First-principles data

r2SCAN+rVV10 predicts that Hf₀.₅₆Sc₀.₄₄O₁.₇₈ glass (remark: a learned potential made the glass; this method failed its lab check; its conductivities tend to be low) has a κAF at 600 K of 1.07 W/m·K.
r2SCAN+rVV10 gives hafnium scandium oxynitride glass (Sc/(Hf+Sc) = 0.48, N/(N+O) = 0.29) (remark: a learned potential made the glass; this method failed its lab check; its conductivities tend to be low) a κAF at 100 K of 0.399 W/m·K, a κAF at 150 K of 0.567 W/m·K, a κAF at 200 K of 0.695 W/m·K, a κAF at 250 K of 0.786 W/m·K, a κAF at 400 K of 0.931 W/m·K and a κAF at 500 K of 0.975 W/m·K.
r2SCAN+rVV10 predicts that Al₀.₅₁Si₀.₄₉O₁.₇₅ glass (remark: a learned potential made the glass; this method failed its lab check; its conductivities tend to be low) has a κAF at 100 K of 0.466 W/m·K, a κAF at 150 K of 0.683 W/m·K, a κAF at 200 K of 0.840 W/m·K, a κAF at 250 K of 0.955 W/m·K, a κAF at 400 K of 1.16 W/m·K and a κAF at 500 K of 1.23 W/m·K.
r2SCAN+rVV10 gives amorphous Hf91Si9 oxynitride with 22% N (remark: a learned potential made the glass; this method failed its lab check; its conductivities tend to be low) a κAF at 600 K of 0.913 W/m·K.
r2SCAN+rVV10 gives Zn₀.₅In₀.₃₁W₀.₁₉O₁.₅₄ glass (remark: a learned potential made the glass; this method failed its lab check; its conductivities tend to be low) a κAF at 100 K of 0.401 W/m·K, a κAF at 150 K of 0.509 W/m·K, a κAF at 200 K of 0.579 W/m·K, a κAF at 250 K of 0.627 W/m·K, a κAF at 400 K of 0.702 W/m·K and a κAF at 500 K of 0.724 W/m·K.
r2SCAN+rVV10 predicts that ZrHfOx glass (Zr:Hf = 63:37) (remark: a learned potential made the glass; this method failed its lab check; its conductivities tend to be low) has a κAF at 100 K of 0.454 W/m·K, a κAF at 150 K of 0.646 W/m·K, a κAF at 200 K of 0.787 W/m·K, a κAF at 250 K of 0.888 W/m·K, a κAF at 400 K of 1.05 W/m·K and a κAF at 500 K of 1.09 W/m·K.
r2SCAN+rVV10 predicts that Hf₀.₇₁Ta₀.₁₂Al₀.₁Zr₀.₀₇O₂.₀₁ glass (remark: a learned potential made the glass; this method failed its lab check; its conductivities tend to be low) has a κAF at 100 K of 0.395 W/m·K, a κAF at 150 K of 0.550 W/m·K, a κAF at 200 K of 0.671 W/m·K, a κAF at 250 K of 0.761 W/m·K, a κAF at 400 K of 0.910 W/m·K and a κAF at 500 K of 0.957 W/m·K.
r2SCAN+rVV10 predicts that amorphous Si67H20C13 at 2.402 g/cm³ (remark: a learned potential made the glass; the alloy has partly unmixed; this method failed its lab check; its conductivities tend to be low) has a κAF at 600 K of 0.708 W/m·K.
r2SCAN+rVV10 gives boron-nitrogen-hydrogen glass (45 at.% B, 45 at.% N and 10 at.% H, mass density 3.070 g cm⁻³) (remark: a learned potential made the glass; the glass is under strong stress; this method failed its lab check; its conductivities tend to be low) a κAF at 100 K of 0.480 W/m·K, a κAF at 150 K of 0.923 W/m·K, a κAF at 200 K of 1.38 W/m·K, a κAF at 250 K of 1.81 W/m·K, a κAF at 400 K of 2.73 W/m·K and a κAF at 500 K of 3.10 W/m·K.
r2SCAN+rVV10 predicts that Ti₀.₉Bi₀.₁O₁.₉₅ glass (remark: a learned potential made the glass; this method failed its lab check; its conductivities tend to be low) has a κAF at 600 K of 1.31 W/m·K.
r2SCAN+rVV10 predicts that Al₀.₂₉Ta₀.₂₇Hf₀.₂₅Si₀.₁₉O₁.₉₉ glass (remark: a learned potential made the glass; this method failed its lab check; its conductivities tend to be low) has a κAF at 600 K of 0.850 W/m·K.
r2SCAN+rVV10 predicts that amorphous Ge44As8Se31Te17 (remark: a learned potential made the glass; this method failed its lab check; its conductivities tend to be low) has a κAF at 600 K of 0.184 W/m·K.
r2SCAN+rVV10 gives Si₀.₅₈Ca₀.₁₆Ti₀.₁₅Al₀.₁₁O₁.₇₈ glass (remark: a learned potential made the glass; this method failed its lab check; its conductivities tend to be low) a κAF at 600 K of 1.05 W/m·K.
r2SCAN+rVV10 predicts that Hf₀.₆₇Al₀.₁₈La₀.₁₅O₁.₈₄ glass (remark: a learned potential made the glass; this method failed its lab check; its conductivities tend to be low) has a κAF at 600 K of 0.952 W/m·K.
r2SCAN+rVV10 gives amorphous As30Te56Se14 (remark: a learned potential made the glass; this method failed its lab check; its conductivities tend to be low) a κAF at 600 K of 0.136 W/m·K.
r2SCAN+rVV10 gives amorphous As31Ge27Te42 (remark: a learned potential made the glass; this method failed its lab check; its conductivities tend to be low) a κAF at 100 K of 0.131 W/m·K, a κAF at 150 K of 0.137 W/m·K, a κAF at 200 K of 0.140 W/m·K, a κAF at 250 K of 0.141 W/m·K, a κAF at 400 K of 0.143 W/m·K and a κAF at 500 K of 0.143 W/m·K.
r2SCAN+rVV10 gives carbon-hydrogen glass (56 at.% C and 44 at.% H, mass density 2.308 g cm⁻³) (remark: a learned potential made the glass; the glass is under strong stress; this method failed its lab check; its conductivities tend to be low) a κAF at 600 K of 2.06 W/m·K.
r2SCAN+rVV10 predicts that Ta₀.₅₈Si₀.₁₉Ti₀.₁₆Hf₀.₀₇O₂.₂₉ glass (remark: a learned potential made the glass; this method failed its lab check; its conductivities tend to be low) has a κAF at 600 K of 0.833 W/m·K.
r2SCAN+rVV10 predicts that aluminum zirconium hafnium oxynitride glass (Zr/(Al+Zr+Hf) = 0.26, Hf/(Al+Zr+Hf) = 0.18, N/(N+O) = 0.5) (remark: a learned potential made the glass; this method failed its lab check; its conductivities tend to be low) has a κAF at 100 K of 0.384 W/m·K, a κAF at 150 K of 0.577 W/m·K, a κAF at 200 K of 0.729 W/m·K, a κAF at 250 K of 0.843 W/m·K, a κAF at 400 K of 1.04 W/m·K and a κAF at 500 K of 1.10 W/m·K.
r2SCAN+rVV10 predicts that Si₀.₈₂P₀.₁₈O₂.₀₉ glass (remark: a learned potential made the glass; this method failed its lab check; its conductivities tend to be low) has a κAF at 100 K of 0.433 W/m·K, a κAF at 150 K of 0.605 W/m·K, a κAF at 200 K of 0.726 W/m·K, a κAF at 250 K of 0.815 W/m·K, a κAF at 400 K of 0.976 W/m·K and a κAF at 500 K of 1.04 W/m·K.
r2SCAN+rVV10 gives Si₀.₇N₀.₁₃O₀.₀₉H₀.₀₈ glass (mass density 2.172 g cm⁻³) (remark: a learned potential made the glass; this method failed its lab check; its conductivities tend to be low) a κAF at 100 K of 0.358 W/m·K, a κAF at 150 K of 0.475 W/m·K, a κAF at 200 K of 0.544 W/m·K, a κAF at 250 K of 0.585 W/m·K, a κAF at 400 K of 0.640 W/m·K and a κAF at 500 K of 0.655 W/m·K.
r2SCAN+rVV10 predicts that silicon yttrium aluminum oxynitride glass (Y/(Si+Y+Al) = 0.32, Al/(Si+Y+Al) = 0.28, N/(N+O) = 0.13) (remark: a learned potential made the glass; this method failed its lab check; its conductivities tend to be low) has a κAF at 100 K of 0.430 W/m·K, a κAF at 150 K of 0.603 W/m·K, a κAF at 200 K of 0.725 W/m·K, a κAF at 250 K of 0.812 W/m·K, a κAF at 400 K of 0.958 W/m·K and a κAF at 500 K of 1.01 W/m·K.
r2SCAN+rVV10 gives amorphous Hf93La7 oxynitride with 35% N (remark: a learned potential made the glass; this method failed its lab check; its conductivities tend to be low) a κAF at 600 K of 0.956 W/m·K.
r2SCAN+rVV10 predicts that Se₀.₅₁Ge₀.₃₅Sb₀.₁₄ glass (remark: a learned potential made the glass; this method failed its lab check; its conductivities tend to be low) has a κAF at 600 K of 0.177 W/m·K.